{"compound": "intermetallic V2MnRh9", "space_group": "P4/mmm, tetragonal", "method": "r2SCAN", "K_0 [GPa]": 252}
{"compound": "intermetallic MoPd4Au", "space_group": "Pmmm, orthorhombic", "method": "r2SCAN", "Pd–Pd nearest-neighbor distance [Å]": 2.65, "shortest Mo–Pd bond length [Å]": 2.66, "Au–Au nearest-neighbor distance [Å]": 2.78}
{"compound": "AuCl6Cs2H", "space_group": "I4/mmm, tetragonal", "method": "r2SCAN+rVV10", "shortest H–Cl bond length [Å]": 1.57, "shortest Au–Cl bond length [Å]": 2.30, "shortest Cs–Cl bond length [Å]": 3.62}
{"compound": "Hf3TiSb2", "space_group": "Immm", "method": "r2SCAN", "Hf 5d partial density of states at the Fermi level per eV per Hf atom": 0.49, "Ti 3d partial density of states at the Fermi level per eV per Ti atom": 0.42, "Sb 5s partial density of states at the Fermi level per eV per Sb atom": 0.007, "Sb 5p partial density of states at the Fermi level per eV per Sb atom": 0.063}
{"compound": "rubidium thallium molybdenum oxide RbTlMoO4", "space_group": "P2_1/m, monoclinic", "method": "r2SCAN", "electron occupation of the 4p subshell per rubidium atom": 6.0, "occupied Rb 4p band centre relative to the VBM [eV]": -9.18, "electron occupation of the 6s subshell per thallium atom": 1.8, "occupied Tl 6s band centre relative to the VBM [eV]": -3.07, "electron occupation of the 6p subshell per thallium atom": 0.6, "occupied Tl 6p band centre relative to the VBM [eV]": -2.78}
{"compound": "Ge5SSe4", "space_group": "C2/m, monoclinic", "method": "r2SCAN", "Ge 4s partial density of states at the Fermi level per eV per Ge atom": 0.00, "Ge 4p partial density of states at the Fermi level per eV per Ge atom": 0.001, "Se 4p partial density of states at the Fermi level per eV per Se atom": 0.00, "S 3p partial density of states at the Fermi level per eV per S atom": 0.00}
{"compound": "Ca2CuO2Cl", "space_group": "R-3m", "method": "r2SCAN", "electric field gradient V_zz at Cl [×10²¹ V/m²]": 1.81, "asymmetry parameter of the electric field gradient at Cl": 0.00, "magnitude of the Cl quadrupole coupling constant [MHz]": 3.58, "highest Cl NQR frequency [MHz]": 1.79}
{"compound": "NiPRbS4", "space_group": "I4/mcm, tetragonal", "method": "r2SCAN+rVV10", "electric field gradient V_zz at Rb [×10²¹ V/m²]": 3.08, "asymmetry parameter of the electric field gradient at Rb": 0.00, "magnitude of the Rb quadrupole coupling constant [MHz]": 9.93, "highest Rb NQR frequency [MHz]": 4.97, "electric field gradient V_zz at Ni [×10²¹ V/m²]": -19.3, "asymmetry parameter of the electric field gradient at Ni": 0.05}